PBEsol predicts that the (0001) surface of Ir3Rh (P63/mmc) (6.6 Å film) has a work function of 5.70 eV. HSE06 gives neutral La on the Sc site (next to 12 Al, 3 La and 1 Sc) in LaSc₃Al₈ (P3m1) (36-atom simulation cell, with respect to the elemental phases) (remark: doubtful: it includes the strain energy of another functional's geometry) a defect formation enthalpy ΔH_f of -0.01 eV. PET-MAD-S 1.6 (machine-learned potential) gives the Hf₄ZnInC₂ (112̄0) surface (P6̄m2) (thickness t = 6.5 Å) a specific surface energy of 2.23 J/m2. PBEsol gives the SrLaCuSe₃ (0 1 0) surface (P2₁/m) (thickness t = 8.2 Å) an ionization energy of 4.59 eV. PBEsol predicts that a substitutional Pt impurity at the Nb site in strontium aluminum niobate (Sr₂AlNbO₆) (Fm3̄m) (1/4 substitution) has a calculated largest gap near E_F of 2.501 eV and a calculated energy of the lowest unoccupied state relative to the highest occupied state of 0.000 eV. PET-OMAD-S (machine-learned potential) gives a neutral missing Ta atom in Hf₂TaSe₄Te₂ (P3m1) (36-atom simulation cell, with respect to the elemental phases) (remark: doubtful: it includes the strain energy of another functional's geometry) a defect formation enthalpy ΔH_f of 2.11 eV. MACE-MPA-0 (machine-learned potential) predicts that a neutral missing Cd atom (site 3 of 3) in MgCd₃Hg₄Te₈ (Pm) (32-atom simulation cell, with respect to the elemental phases) has a defect formation enthalpy ΔH_f of 1.46 eV. r2SCAN+D3(BJ) predicts that a 2D sheet of Sn₃GeSSe₇ (Cm) (1 layer thick) (remark: doubtful) has an ionization energy of 6.20 eV. PET-OMat-S (machine-learned potential) gives KFeO₃ (R3̄m) an elastic constant C44 of 16.54 GPa, an ω_max(Γ) of the simulation cell of 514.3 cm^-1, a ν_H of 0.263, a v_L (polycrystal) of 4.781 km/s, a speed of sound (shear waves, polycrystal) of 2.712 km/s and a θ_D from the mean sound velocity of 369.8 K. PET-OMAD-S+D3(BJ) (machine-learned potential) predicts that a 2D sheet of antimony selenide (Sb₂Se₃) (P2₁/c) (2-layer-thick film) (remark: doubtful) has a cleaving energy of 0.85 J/m2. PET-OMat-S (machine-learned potential) gives Fe₄ZnGa (C2/m) a lowest zone-center optical phonon frequency (negative if imaginary) of 96.66 cm^-1. r2SCAN gives Tl substituting for Cd (site 5 of 5) in Cd5Zn5S8Te2 (P1) (1 in 10) a calculated energy of the lowest unoccupied state relative to the highest occupied state of 0.000 eV.